Simulation summary

MFM capacitor at V = 0 (film: Pca21 HfO2 (001), both electrodes: TiN (111) with Ti termination), 8 cation planes thick, rock-salt TiN strained to fit the film, abrupt single-domain model, polarization counted from cubic fluorite, with 1/2 F added for each outermost cation at its top interface; RPBE on r²SCAN+rVV10 geometries (remark: not checked against measurements); up-minus-down polarization difference in n-type SBH, averaged over both electrodes: -0.35 eV; Eup − E_down per unit area: -0.19 J/m²
adsorbate-free Ru(0001), Cl atom (bonded to Al, and to Ru of the surface; one of 2 alike) of intact adsorbed AlMeCl2, surface coverage 0.99 nm⁻²; RPBE ΔSCF on r²SCAN+rVV10 geometries (remark: its lab check passed, but had no case like this; at best metastable, as a reacted form is lower); Cl 2p3/2 binding energy (referenced to the Fermi level, calibrated to one measured line): 198.67 eV
the aqueous oxidation of the Si-H bond of SiF3-H by H2O2 with NH3, 3 further explicit waters, etchant at 1 mol/L, its parts already together, multistep oxidation; ωB97M-V/SMD//B3LYP-D4 (remark: this method missed its lab check; probably too high, as this functional overestimates saddles with a long O-O bond); gas-phase electronic term ΔE‡_gas of the Gibbs energy of activation at 25 °C: 71.0 kJ/mol; continuum solvation term of the activation Gibbs energy ΔG‡ at 25 °C: 23.2 kJ/mol; ZPE contribution to ΔG‡ at 25 °C: -9.3 kJ/mol; thermal enthalpy term in the activation free energy at 25 °C: -1.6 kJ/mol; −TΔS contribution to ΔG‡ at 25 °C: 4.2 kJ/mol
a single Co adatom on Al(111) under 3% of biaxial tension; GGA-PBEsol (remark: not checked against measurements; the adatom is metastable, as it's lower once it enters or rearranges the surface; it's partly embedded in the top layer); lowest hopping diffusion barrier: 0.615 eV; exchange diffusion barrier with a surface atom: 0.000 eV
amorphous In-Zn-O with In:Zn = 2:1, O atom (neighbours Zn at 1.91 Å (which has 4 O), In at 2.09 Å (6 O), In at 2.18 Å (6 O), In at 2.64 Å (5 O)), undefected host, quenched structure no. 6, broadening width 1 eV, energies corrected to reproduce the experimental peak in ZnO; r²SCAN with a full core hole (remark: not checked against measurements; a learned potential made the glass); oxygen K-edge photoabsorption cross section at peak 1 of 3: 1.03 Mb; X-ray absorption cross-section σ at the 2nd of 3 O K-edge peaks: 0.91 Mb; O K-edge absorption cross section at the 3rd of 3 peaks: 0.57 Mb
dissociation of adsorbed SiHCl3 into adsorbed SiHCl2 and Cl on the I-covered, Si-terminated NbSi2(10-12) surface (5.2 I nm⁻²), 1.53 nm² surface supercell; r²SCAN+rVV10//rev-vdW-DF2 (remark: the same calculation in rev-vdW-DF2 missed its lab check on clean surfaces' barriers; the clean surface's value is doubtful; it binds differently on the clean surface); transition-state energy relative to that on the clean surface, both referenced to the gas phase: 1.53 eV
MnCl2(10-14), reaction Mn(N2H4)2* + 2 Cl* → Mn vacancy + MnCl2(N2H4)2(g) at a top Mn atom (originally bonded to 5 Cl), surface unit cell of 1.58 nm²; rev-vdW-DF2//r²SCAN+rVV10 (remark: not checked against measurements); ΔE_des of the etch product: 2.62 eV
gas-phase protolysis Pt(CH3)2(cod) + CH3CH2OH → Pt(CH3CH2O)(CH3)(cod) + CH4, cod: 1,5-cyclooctadiene; PBE0-D3(BJ)//ωB97X-D3(BJ) (remark: the same calculation in ωB97M-V missed its lab check on transition metals' reaction enthalpies); reaction enthalpy ΔHr (298 K): -27.7 kJ/mol
gaseous SeMe(tBu), name: (tert-butyl)(methyl)selenium; binary-encounter-Bethe (BEB) theory on G0W0 levels//ωB97X-D3(BJ) (remark: not checked against measurements); electron-impact ionization rate constant (Maxwellian EEDF, Te = 2 eV): 8.2e-16 m³/s; electron-impact ionization rate constant (Maxwellian EEDF, Te = 3 eV): 5.4e-15 m³/s; electron-impact ionization rate constant (Maxwellian EEDF, Te = 5 eV): 3.1e-14 m³/s; electron-impact ionization rate constant (Maxwellian EEDF, Te = 10 eV): 1.5e-13 m³/s
amorphous In-Ga-Zn-O (In:Ga:Zn = 1:4:1), Ga atom (bonded to 4 O; 3.45 Å from the defect) at interstitial H (charge +1; as a hydroxyl; nearest metals Ga at 2.4 Å, Ga at 2.4 Å, Ga at 2.8 Å, Zn at 3.0 Å and Ga at 3.1 Å); r²SCAN (remark: not checked against measurements; a learned potential made the glass; without the cell's charged background, about 0.2 eV higher per unit of positive charge; with the core hole its sign may differ); Ga 1s XPS binding energy shift (initial-state approximation) referenced to the mean of all Ga sites in the defect-free film: -0.10 eV; defect-induced initial-state shift in the Ga 1s binding energy of the same atom: 0.15 eV
ordered Ga0.875Al0.125As (F-43m), substitutional Fe impurity at the Ga site, ordered alloy, 24g site, 4 As neighbours at a mean 2.46 Å; HSE; dNN(Fe–As) at q = 0: 2.44 Å; iron displacement from the lattice site in the 0 charge state: 0.02 Å; dNN(Fe–As) at q = -1: 2.45 Å; iron displacement from the lattice site in the -1 charge state: 0.03 Å
amorphous-phase Ga2O3, Ga atom (bonded to 6 O; 3.90 Å from the defect) at an O vacancy (charge +2; the missing O was bonded to 3 Ga; nearest metals Ga at 2.1 Å, Ga at 2.2 Å, Ga at 3.0 Å, Ga at 3.1 Å and Ga at 3.3 Å); LAK on r²SCAN geometries (remark: such values missed their lab check; a learned potential made the glass); nuclear quadrupole coupling constant C_Q of ⁷¹Ga: 9.1 MHz
H-terminated AlN(0001) apart from the reaction site, reaction OH* + H* → O* + H2(g) (elimination from an adsorbed fragment; the group's H leaves with the other site's H, and its O atom bonds to that site) at two neighbouring top atoms (Al-OH and Al-H), H on 3 of every 4 surface atoms, 1.00 nm² slab cell; RPBE//r²SCAN+rVV10 (remark: not checked against measurements; the surface rearranged as it relaxed); Ea from the start of the path: 0.72 eV; barrier for the back reaction of the adsorbed products: 0.42 eV
TiN(111), with a full layer of NH in the places of the next N, reaction N-H* + ZrCl4 → N-ZrCl3* + HCl (first ligand exchange), 0.93 nm² cell; rev-vdW-DF2//r²SCAN+rVV10 (remark: r2SCAN+rVV10 missed its lab check on barriers); activation energy from the adsorbed state: 0.46 eV; ΔE‡ measured from the infinitely separated reactants: -0.96 eV; barrier for the back reaction of the adsorbed products: 0.45 eV; overall reaction barrier, maximum energy rise from any state to a subsequent state, including product desorption: 0.46 eV
amorphous-phase InGaZnO4, O atom (bonded to 2 In and 1 Ga; 2.90 Å from the defect) at an O vacancy (charge +2; the missing O was bonded to 1 In, 1 Ga and 2 Zn; nearest metals Zn at 1.9 Å, Ga at 2.0 Å, Zn at 2.4 Å, In at 2.5 Å and Ga at 3.2 Å); HSE06 on r²SCAN geometries (remark: such values missed their lab check; a learned potential made the glass); ¹⁷O quadrupolar coupling constant C_Q: 6.28 MHz
subsurface interstitial H under the Si-terminated hexagonal MoSi2(10-11) surface, 1.4 H atoms/nm², most stable site up to 2.15 Å deep; rev-vdW-DF2; largest shift in a host atom's position: 1.18 Å; E_strain(host): 0.60 eV
aqueous PAA oxidation of the Si-C bond of Si(OH)2F-CH2SiH3, cluster model of SiC or SiCO, 3 extra explicit H2O, [etchant] = 1 M, multistep oxidation pathway; r²SCAN-D4/SMD//B3LYP-D4 (remark: this method missed its lab check; in ωB97M-V/SMD it lies below a neighboring minimum, so is no barrier from that side); free energy of TS1 (Si–O formation with H transfer) relative to the isolated reactants at 25 °C: 50.1 kJ/mol
monoclinic hafnium dioxide, Ti-Lu pair (Ti_Hf–Lu_Hf), charge 0, spin 1/2, about C1 symmetry, nucleus: Ti with 7 O at 1.82 to 2.24 Å, part of the defect, 2.08 Å from the atom with the most spin; PBEsol on HSE06 geometries; spin-up minus spin-down electron count in the atom's Voronoi cell: -0.025 electrons
freestanding (210)-oriented brookite (Pbca) TiO2 film 4 cation layers thick, Miller indices referred to a 9.2 × 5.4 × 5.1 Å cell, 4 HF adsorbed per 73 Å² surface cell on each side; one-shot HSE06 on r²SCAN+rVV10 orbitals and geometries (remark: not checked against measurements; sensitive to the arrangement of H; one-shot gaps come out too wide in this compound; the k-mesh can miss a band edge); electron affinity E_vac − EC (avg. of both sides): 4.05 eV; calculated band gap Eg (counting any surface states): 4.5 eV
amorphous In-Ga-Zn-O (In:Ga:Zn = 3:1:1), In atom (with a share of the trapped electrons; neighbours O at 2.17, 2.22, 2.26, 2.29 and 2.34 Å; nearest metal In at 2.86 Å; 1.82 Å from the defect) at an O vacancy with one H 2.8 Å away (charge -1; as H on metal; the missing O was bonded to 3 In; the metals nearest to the vacant site are In at 1.6 Å, In at 1.8 Å, In at 2.3 Å, In at 3.2 Å and Ga at 3.6 Å); r²SCAN ΔSCF (remark: not checked against measurements; a learned potential made the glass; it may ionize in a larger cell; metals trap two of the electrons, and in HSE06 such forms are almost never as stable as charge +1; without the cell's charged background, about 0.2 eV higher per unit of positive charge); ΔBE(In 3d) relative to the In mean in the defect-free film: -0.35 eV
AlF3(py) → AlF3 + py in the gas phase, py: pyridine; CCSD(T)//ωB97X-D3(BJ) (remark: not checked against measurements); bond strength (BDE, 0 K): 1.84 eV
individual Si atom on an uncovered TiC(100) substrate; RPBE (remark: not checked against measurements); Ead, free-atom reference (negative for exothermic adsorption): -3.439 eV
zinc-blende carborundum, substitutional Na impurity at the C site, charge state +2, 1 unpaired electron, off-center Na; r²SCAN (remark: rough, as an atom is too loosely held to be harmonic); stretching constant k(Na–Si) for the nearest Si among atoms neighboring Na or its starting site: 8.9 eV/Å²; Na–Si stretching force constant for the 2nd nearest Si atom among the neighbors of Na and of its initial site: 8.1 eV/Å²; Na–C stretching force constant for the 2 nearest C atoms among the neighbors of Na and of its initial site: 1.0 eV/Å²; Na–Si stretching force constant for the 3rd to 4th nearest Si among the neighbors of Na and of its initial site: 4.0 eV/Å²
reaction Ru(acac)3* → Ru(acac)2* + acac* on Al/Ru-terminated RuAl(110), acac: acetylacetonate; harmonic transition-state theory on RPBE//rev-vdW-DF2; log10 kf(200 °C) in s⁻¹: 9.8; log10 kf(300 °C) in s⁻¹: 10.2; log10 kf(400 °C) in s⁻¹: 10.6; log10 of the reverse rate constant in s⁻¹ at 300 °C, per site at unit coverages: 6.7; base-10 logarithm of the reactive sticking coefficient at 300 °C: -12.2